Task: estimate the HISS result for a regular Hf-O bond near the interface of monoclinic HfO2(001) on amorphous SiO2 (0.3 Å into the monoclinic HfO2 from interface 1, total charge 0, reaction: Hf-O + H2S → Hf-SH + H-O) (remark: one path at one site in one model; not checked against measurements).
Answer: energy of the initial state relative to the neutral site alone and H2S in the gas 0.43 eV, energy of the transition state relative to the neutral site alone and H2S in the gas 1.28 eV and energy of the final state relative to the neutral site alone and H2S in the gas 0.66 eV

Q: What does HISS give for an ordinary Si-Si bond close to the interface of SiO2 with Si0.75Ge0.25(001) coherently strained to Si (1.6 Å into the Si0.75Ge0.25 from interface 1, total charge 0, reaction: Si-Si + H2S → Si-SH + H-Si) (remark: one path at one site in one model; an end point may not be fully relaxed; the reactants have a lower arrangement; not checked against measurements)?
A: The energy of the initial state relative to the neutral site alone and H2S in the gas is 0.95 eV.